Computed values

Calculations on the Cr interstitial in TaN (tantalum nitride) in P-62m with optB86b-vdW on r2SCAN geometries (remark: not checked against measurements; may not be converged with the cell's size) yield a heat of solution of Cr from bulk chromium of 7.37 eV.
With RPBE on rescaled r2SCAN geometries, we obtain for the F interstitial in NiSi₂ (nickel disilicide) in Fm-3m (most favorable position, F surrounded by 8 Si and 6 Ni atoms, supplied by HF decomposition with H₂ evolution) (remark: not checked against measurements) a solution energy without ZPE correction of 2.65 eV and a zero-point-corrected dissolution energy (zero-point term from r²SCAN) of 2.58 eV.